Relaxed structures from a DFT study of interstitial C at the metastable form of the coincidence interface of C54 TiSi2(001) with N-terminated TiN(111)

They can include metastable forms and reference structures, such as a clean host or a free molecule. Learned potentials proposed many of the starting structures, and made any amorphous part.

A slab (N76Si80Ti97, net moment 0.8 μB), relaxed in r2SCAN with the first 59 atoms held:
253
Lattice="11.873 4.1324 0 2.3153 12.3972 0 0 0 33.23" pbc="T T F"
Ti 6.681 12.847 12.448
Ti 1.513 0.639 12.522
Ti 5.979 2.877 12.541
Ti 7.616 5.262 12.514
Ti 4.733 5.464 12.549
Ti 12.098 7.407 12.549
Ti 9.21 7.651 12.517
Ti 6.356 7.856 12.505
Ti 3.435 8.077 12.505
Ti 7.928 10.238 12.548
Ti 5.11 10.427 12.481
Ti 3.102 3.053 12.57
Ti 10.534 5.026 12.566
Ti 1.791 5.681 12.616
Ti 10.799 10.035 12.579
Ti 2.23 10.663 12.608
Ti 12.423 12.433 12.615
Ti 9.538 12.677 12.582
Ti 11.206 15.053 12.567
N 4.486 2.087 13.59
N 1.609 2.26 13.645
N 10.602 6.675 13.614
N 7.726 6.929 13.596
N 1.984 7.333 13.628
N 6.113 4.529 13.705
N 6.452 9.472 13.668
N 5.291 12.108 13.702
N 9.004 4.4 13.827
N 9.258 9.31 13.815
N 3.703 9.65 13.781
N 10.833 11.763 13.75
N 7.948 11.984 13.769
N 2.391 12.278 13.806
N 9.711 14.342 13.759
N 12.093 9.033 13.856
N 12.606 14.183 13.867
N 3.217 4.712 14.22
N 4.814 7.095 14.188
Si 4.128 8.533 15.147
Ti 4.155 11.219 15.131
Si 6.618 12.36 15.052
Ti 9.077 11.016 15.167
Si 8.97 5.514 15.3
Ti 6.744 7.011 15.324
Ti 11.276 15.274 15.314
Si 1.839 1.852 15.378
Ti 4.311 2.91 15.352
Si 6.627 4.293 15.409
Si 4.253 5.746 15.351
Ti 11.431 7.12 15.373
Si 9.136 8.355 15.383
Si 6.536 9.832 15.397
Si 11.361 12.067 15.446
Si 13.204 13.62 15.448
Si 9.004 14.188 15.393
Si 11.645 4.557 15.455
Ti 1.834 7.019 15.526
Si 11.561 9.672 15.485
Si 1.997 4.238 15.583
N 4.492 2.131 6.512
N 1.606 2.35 6.52
N 8.991 4.295 6.523
N 6.107 4.516 6.523
N 3.222 4.738 6.53
N 10.604 6.695 6.522
N 7.722 6.906 6.512
N 4.834 7.121 6.518
N 1.954 7.342 6.543
N 12.217 9.093 6.538
N 9.342 9.304 6.518
N 6.455 9.517 6.503
N 3.566 9.732 6.517
N 10.96 11.694 6.539
N 8.079 11.915 6.509
N 5.188 12.133 6.5
N 2.306 12.348 6.519
N 12.568 14.083 6.536
N 9.697 14.304 6.526
Ti 2.987 1.402 7.331
Ti 11.981 5.747 7.349
Ti 9.1 5.964 7.343
Ti 6.218 6.186 7.342
Ti 7.836 8.576 7.332
Ti 4.951 8.792 7.333
Ti 9.45 10.969 7.347
Ti 6.569 11.188 7.317
Ti 3.688 11.401 7.332
Ti 8.185 13.583 7.337
Ti 7.484 3.575 7.351
Ti 4.6 3.795 7.351
Ti 1.721 4.011 7.361
Ti 3.334 6.402 7.363
Ti 10.717 8.356 7.354
Ti 2.071 9.008 7.37
Ti 12.329 10.752 7.383
Ti 11.067 13.358 7.368
Ti 12.682 15.75 7.355
N 1.493 0.676 8.874
N 5.998 2.849 8.876
N 3.105 3.077 8.881
N 10.494 5.024 8.886
N 7.62 5.236 8.879
N 4.72 5.457 8.894
N 1.838 5.677 8.906
N 12.101 7.426 8.885
N 9.222 7.636 8.881
N 6.335 7.842 8.867
N 3.453 8.063 8.886
N 10.834 10.031 8.911
N 7.962 10.245 8.867
N 5.07 10.464 8.858
N 2.19 10.673 8.89
N 12.447 12.419 8.912
N 9.579 12.639 8.892
N 6.693 12.862 8.865
N 11.199 15.027 8.9
Ti 4.495 2.157 10.019
Ti 1.605 2.348 10.042
Ti 9 4.295 10.035
Ti 10.61 6.686 10.038
Ti 7.712 6.892 10.024
Ti 4.83 7.116 10.023
Ti 9.339 9.3 10.03
Ti 6.45 9.513 10.016
Ti 3.571 9.724 10.036
Ti 8.079 11.912 10.008
Ti 5.183 12.124 9.986
Ti 9.698 14.315 10.037
Ti 6.108 4.52 10.07
Ti 3.227 4.74 10.069
Ti 1.955 7.326 10.096
Ti 12.222 9.088 10.064
Ti 10.96 11.697 10.091
Ti 2.311 12.333 10.059
Ti 12.584 14.076 10.069
N 6.578 11.177 11.229
N 2.993 1.411 11.26
N 7.504 3.576 11.299
N 4.599 3.806 11.309
N 1.727 4.014 11.32
N 12.001 5.738 11.29
N 9.12 5.966 11.294
N 6.206 6.177 11.291
N 3.331 6.391 11.328
N 10.719 8.375 11.299
N 7.827 8.576 11.267
N 4.96 8.772 11.256
N 2.068 9.005 11.328
N 9.433 10.984 11.323
N 3.706 11.385 11.295
N 11.063 13.375 11.332
N 8.193 13.595 11.264
N 12.706 15.745 11.328
N 12.322 10.753 11.353
Ti 3.023 9.071 17.39
Ti 7.819 9.072 17.419
Si 7.787 11.815 17.402
Ti 10.167 13.202 17.441
Ti 5.479 13.255 17.374
Ti 10.213 4.949 17.466
Ti 5.46 4.987 17.483
Si 7.912 6.367 17.541
Si 5.427 7.72 17.485
Si 10.206 10.431 17.53
Si 5.447 10.578 17.465
Si 2.999 11.789 17.477
Si 12.574 14.675 17.532
Si 0.79 2.263 17.621
Si 5.509 2.259 17.583
Si 7.786 3.542 17.55
Si 3.118 3.591 17.595
Si 3.148 6.335 17.564
Si 10.187 7.655 17.579
Ti 12.628 9.087 17.648
Si 12.512 11.77 17.698
Si 3.131 2.192 19.645
Si 5.51 6.378 19.616
Si 3.023 7.738 19.632
Si 7.828 7.706 19.601
Ti 5.437 9.123 19.597
Si 3.097 10.483 19.611
Si 7.872 10.489 19.552
Si 10.162 11.809 19.635
Si 5.381 11.862 19.569
Ti 7.81 13.197 19.626
Ti 0.725 0.795 19.673
Si 0.702 3.541 19.736
Si 5.443 3.57 19.685
Si 10.164 3.58 19.666
Ti 3.11 4.971 19.704
Ti 7.854 4.957 19.672
Si 10.274 6.32 19.656
Ti 10.226 9.071 19.686
Ti 12.541 13.256 19.697
Si 10.21 14.608 19.671
Si 12.606 10.483 19.75
Ti 4.262 7.011 21.726
Ti 9.04 7.023 21.737
Si 6.669 8.39 21.697
Ti 6.61 11.121 21.664
Si 4.287 1.52 21.756
Ti 1.951 2.919 21.822
Ti 6.66 2.873 21.847
Si 9.06 4.243 21.804
Si 6.603 5.627 21.773
Si 1.868 5.662 21.827
Si 1.912 8.452 21.823
Si 4.227 9.8 21.773
Si 8.959 9.774 21.753
Ti 11.354 11.142 21.829
Si 4.277 12.516 21.796
Si 9.045 12.531 21.783
Ti 13.748 15.302 21.769
Si 4.325 4.326 21.868
Si 11.423 5.647 21.857
Si 11.411 8.414 21.88
Si 11.309 13.877 21.898
Si 4.3 8.366 23.749
Si 6.614 12.395 23.749
Si 2.077 1.473 23.842
Si 8.87 8.423 23.822
Si 6.741 9.717 23.806
Si 11.426 4.27 23.922
Si 6.749 4.41 23.948
Si 9.046 5.667 23.861
Ti 6.629 7.068 23.896
Si 13.651 14.027 23.913
Ti 4.278 2.937 24.002
Si 1.952 4.415 23.984
Si 4.194 5.682 23.987
Ti 1.953 7.091 23.982
Si 11.591 9.712 23.998
Ti 8.967 11.063 23.988
Ti 4.301 11.172 24.044
Si 11.537 12.392 23.99
Si 8.658 13.7 23.952
Ti 11.401 7.02 24.066
Ti 11.385 15.307 24.083
Si 3.11 8.943 25.677
Si 10.082 9.053 25.721
Si 9.987 12.802 25.682
Si 5.608 8.685 25.792
Si 0.93 1.025 25.869
Si 8.621 7.038 25.85
Si 6.537 10.911 25.879
Ti 5.951 13.37 25.9
Ti 6.709 2.808 25.951
Si 2.231 3.148 25.967
Ti 10.235 5.033 25.997
Ti 5.73 5.396 25.99
Ti 12.43 13.547 26.065
Si 4.4 3.342 26.775
Si 8.975 3.157 26.914

A slab (N76Si80Ti97), relaxed in r2SCAN with the first 59 atoms held:
253
Lattice="11.873 4.1324 0 2.3153 12.3972 0 0 0 33.23" pbc="T T F"
Ti 6.681 12.847 12.448
Ti 1.513 0.639 12.522
Ti 5.979 2.877 12.541
Ti 7.616 5.262 12.514
Ti 4.733 5.464 12.549
Ti 12.098 7.407 12.549
Ti 9.21 7.651 12.517
Ti 6.356 7.856 12.505
Ti 3.435 8.077 12.505
Ti 7.928 10.238 12.548
Ti 5.11 10.427 12.481
Ti 3.102 3.053 12.57
Ti 10.534 5.026 12.566
Ti 1.791 5.681 12.616
Ti 10.799 10.035 12.579
Ti 2.23 10.663 12.608
Ti 12.423 12.433 12.615
Ti 9.538 12.677 12.582
Ti 11.206 15.053 12.567
N 4.486 2.087 13.59
N 1.609 2.26 13.645
N 10.602 6.675 13.614
N 7.726 6.929 13.596
N 1.984 7.333 13.628
N 6.113 4.529 13.705
N 6.452 9.472 13.668
N 5.291 12.108 13.702
N 9.004 4.4 13.827
N 9.258 9.31 13.815
N 3.703 9.65 13.781
N 10.833 11.763 13.75
N 7.948 11.984 13.769
N 2.391 12.278 13.806
N 9.711 14.342 13.759
N 12.093 9.033 13.856
N 12.606 14.183 13.867
N 3.217 4.712 14.22
N 4.814 7.095 14.188
Si 4.128 8.533 15.147
Ti 4.155 11.219 15.131
Si 6.618 12.36 15.052
Ti 9.077 11.016 15.167
Si 8.97 5.514 15.3
Ti 6.744 7.011 15.324
Ti 11.276 15.274 15.314
Si 1.839 1.852 15.378
Ti 4.311 2.91 15.352
Si 6.627 4.293 15.409
Si 4.253 5.746 15.351
Ti 11.431 7.12 15.373
Si 9.136 8.355 15.383
Si 6.536 9.832 15.397
Si 11.361 12.067 15.446
Si 13.204 13.62 15.448
Si 9.004 14.188 15.393
Si 11.645 4.557 15.455
Ti 1.834 7.019 15.526
Si 11.561 9.672 15.485
Si 1.997 4.238 15.583
N 4.492 2.131 6.512
N 1.606 2.35 6.52
N 8.991 4.295 6.523
N 6.107 4.515 6.523
N 3.222 4.738 6.53
N 10.604 6.694 6.522
N 7.722 6.906 6.512
N 4.834 7.121 6.518
N 1.954 7.342 6.543
N 12.217 9.093 6.538
N 9.342 9.304 6.518
N 6.456 9.517 6.503
N 3.566 9.732 6.517
N 10.96 11.694 6.539
N 8.079 11.915 6.509
N 5.188 12.133 6.5
N 2.306 12.348 6.519
N 12.568 14.083 6.536
N 9.697 14.304 6.526
Ti 2.987 1.401 7.331
Ti 11.981 5.747 7.35
Ti 9.1 5.964 7.343
Ti 6.218 6.186 7.342
Ti 7.836 8.576 7.332
Ti 4.951 8.792 7.333
Ti 9.45 10.969 7.347
Ti 6.569 11.188 7.318
Ti 3.688 11.401 7.332
Ti 8.185 13.583 7.337
Ti 7.484 3.575 7.351
Ti 4.6 3.794 7.351
Ti 1.721 4.011 7.361
Ti 3.334 6.402 7.363
Ti 10.717 8.356 7.354
Ti 2.071 9.008 7.37
Ti 12.329 10.751 7.383
Ti 11.067 13.358 7.368
Ti 12.682 15.75 7.355
N 1.493 0.676 8.874
N 5.998 2.849 8.876
N 3.106 3.077 8.881
N 10.494 5.024 8.886
N 7.62 5.236 8.879
N 4.72 5.457 8.894
N 1.838 5.677 8.906
N 12.101 7.426 8.886
N 9.222 7.636 8.881
N 6.335 7.842 8.867
N 3.453 8.063 8.886
N 10.834 10.031 8.91
N 7.962 10.245 8.867
N 5.07 10.464 8.858
N 2.19 10.673 8.89
N 12.447 12.419 8.912
N 9.579 12.639 8.891
N 6.692 12.862 8.865
N 11.199 15.027 8.9
Ti 4.495 2.157 10.019
Ti 1.605 2.348 10.043
Ti 9 4.295 10.035
Ti 10.61 6.686 10.038
Ti 7.711 6.893 10.024
Ti 4.83 7.116 10.023
Ti 9.338 9.3 10.03
Ti 6.451 9.513 10.017
Ti 3.571 9.724 10.036
Ti 8.079 11.912 10.008
Ti 5.183 12.124 9.986
Ti 9.697 14.315 10.037
Ti 6.108 4.52 10.07
Ti 3.227 4.74 10.069
Ti 1.955 7.326 10.096
Ti 12.222 9.088 10.064
Ti 10.96 11.697 10.091
Ti 2.311 12.333 10.059
Ti 12.584 14.076 10.069
N 6.578 11.177 11.229
N 2.993 1.411 11.26
N 7.504 3.576 11.299
N 4.599 3.806 11.309
N 1.727 4.014 11.32
N 12.001 5.738 11.29
N 9.12 5.966 11.294
N 6.206 6.177 11.291
N 3.331 6.391 11.328
N 10.719 8.376 11.299
N 7.827 8.576 11.267
N 4.96 8.772 11.256
N 2.068 9.005 11.328
N 9.433 10.984 11.323
N 3.706 11.385 11.295
N 11.063 13.375 11.332
N 8.192 13.595 11.264
N 12.706 15.745 11.328
N 12.322 10.753 11.353
Ti 3.027 9.06 17.384
Ti 7.819 9.077 17.441
Si 7.786 11.814 17.422
Ti 5.475 13.25 17.386
Ti 10.165 13.202 17.428
Si 7.785 3.548 17.538
Ti 5.461 4.993 17.482
Ti 10.214 4.956 17.458
Si 5.426 7.717 17.497
Si 10.206 10.437 17.528
Si 5.454 10.57 17.478
Si 3.004 11.774 17.464
Si 12.572 14.674 17.521
Si 5.504 2.244 17.579
Si 0.784 2.279 17.614
Si 3.119 3.59 17.603
Si 3.15 6.331 17.569
Si 7.913 6.38 17.555
Si 10.187 7.668 17.572
Ti 12.632 9.093 17.644
Si 12.511 11.768 17.695
Ti 0.727 0.79 19.628
Si 10.148 3.593 19.639
Si 10.233 6.343 19.64
Si 5.516 6.385 19.639
Si 3.051 7.724 19.638
Si 7.808 7.7 19.646
Ti 5.46 9.104 19.625
Si 3.14 10.459 19.589
Si 7.853 10.499 19.598
Si 5.403 11.843 19.596
Si 10.158 11.822 19.623
Si 10.215 14.601 19.632
Si 3.124 2.19 19.67
Si 0.703 3.55 19.729
Si 5.427 3.567 19.654
Ti 7.837 4.948 19.673
Ti 3.112 4.969 19.721
Ti 10.212 9.088 19.677
Ti 7.792 13.211 19.651
Ti 12.563 13.256 19.683
Si 12.627 10.486 19.75
Si 11.401 5.677 21.722
Si 4.268 12.533 21.742
Ti 13.738 15.273 21.678
Si 4.272 1.515 21.837
Ti 1.912 2.895 21.848
Ti 6.676 2.906 21.756
Si 9.061 4.278 21.823
Si 6.588 5.612 21.8
Ti 4.256 6.975 21.777
Ti 9.043 7.039 21.796
Si 1.912 8.419 21.817
Si 6.677 8.404 21.791
Si 11.4 8.482 21.838
Si 4.232 9.721 21.771
Si 8.984 9.791 21.773
Ti 6.608 11.129 21.768
Ti 11.373 11.18 21.809
Si 9.035 12.548 21.767
Si 4.341 4.253 21.887
Si 1.868 5.628 21.853
Si 11.319 13.898 21.852
Si 11.429 4.261 23.694
Si 8.973 13.928 23.849
Si 1.771 1.39 23.922
Si 6.856 4.266 23.923
Si 9.158 5.674 23.949
Ti 6.707 6.967 23.948
Ti 11.407 7.079 23.912
Si 4.394 8.254 23.887
Si 8.89 8.515 23.875
Ti 4.209 11.134 23.907
Ti 8.968 11.184 23.928
Si 6.492 12.463 23.861
Si 11.548 12.464 23.947
Si 13.627 14.039 23.858
Si 3.985 5.556 23.977
Ti 1.942 7.092 23.978
Si 6.655 9.715 23.976
Si 11.644 9.786 23.962
Ti 4.279 2.827 24.119
Si 1.849 4.308 24.093
Ti 11.377 15.319 24.081
Si 3.176 9.194 25.643
Si 5.377 4.828 25.684
Si 10.089 9.555 25.698
Si 10.092 12.696 25.754
Si 7.723 13.061 25.758
Si 1.368 2.659 25.881
Ti 10.998 5.149 25.872
Si 5.94 8.286 25.888
Si 9.635 7.269 25.967
Ti 5.23 13.052 26.012
Ti 12.446 13.637 26.048
Ti 7.863 5.42 26.082
Ti 6.866 2.783 26.152
Si 5.339 10.553 26.17
Si 9.256 3.468 26.783
